Calculated properties

Q: What does DFT (PBEsol) give for cubic Al12Cr (space group Im-3) (lattice parameters set to CrPd12 values)?
A: The average nearest-neighbour interatomic distance is 2.599 Å and the mean distance between the aluminum site and the 11 closest atoms is 2.715 Å.

Task: estimate the HSE06 hybrid DFT result for BaGe2As2 (space group P42mc) (+1.5% shear strain between [001] and [100]).
Answer: average nearest-neighbour interatomic distance 2.623 Å, smallest first-neighbour distance of germanium 2.420 Å and longest center-to-vertex distance in the Ge coordination polyhedron 2.591 Å